Crystal  Case  Method  Remark  Through-thickness electric field in the film (positive along P, negative against it) [MV/cm]
a shorted capacitor of tetragonal (P4mm) BaTiO3 (001) between SrO-ended SrRuO3(001) electrodes  17 cation planes thick, ending in TiO2, cubic perovskite SrRuO3 strained to fit the film, abrupt single-domain model, with Al in place of all the outermost cations at its top interface, polarized toward the top interface  RPBE on r2SCAN+rVV10 geometries  not checked against measurements; sensitive to spin  -0.1
short-circuited Cu/PbTiO₃/Cu heterostructure (tetragonal P4mm film, all layers (001)-oriented)  17 cation planes thick, ending in PbO, fcc Cu strained to fit the film, abrupt single-domain model  LDA on r2SCAN+rVV10 geometries  not checked against measurements; the electrode is strained by up to 8.7%; a band edge is near the Fermi level in r2SCAN+rVV10, so carriers may spill into the film  -3.2
metal-ferroelectric-metal stack of (001)-oriented Pca2_1 HfO₂ and Si-terminated WSi₂(001) at zero bias  8 cation planes thick, tetragonal WSi2 strained to fit the film, abrupt single-domain model, polarization counted from cubic fluorite  TASK on r2SCAN+rVV10 geometries  not checked against measurements  4.4
short-circuited V/BaTiO₃/V heterostructure (tetragonal P4mm film, all layers (001)-oriented)  16 cation planes thick, ending in TiO2 below and BaO above, bcc V strained to fit the film, abrupt single-domain model, polarized away from the top interface, reached by spontaneous reversal from the opposite polarity  RPBE on r2SCAN+rVV10 geometries  not checked against measurements; the electrode is strained by up to 5.9%; carriers spilled into the film in r2SCAN+rVV10, so barriers and fields reflect a pinned band edge, not the interface  1.3